{"compound": "Mn2IrPd", "space_group": "P4/mmm", "method": "optB86b-vdW", "net magnetic moment [μB per atom]": 0.00}
{"compound": "Pb2Si4C3Ge3", "space_group": "P3m1", "method": "PBEsol", "density [g/cm³]": 5.902, "mean distance to the nearest neighbour [Å]": 2.163, "lattice constant a [Å]": 3.702, "lattice constant c [Å]": 18.50, "mean distance from the Pb site to its first shell of neighbours [Å]": 2.282}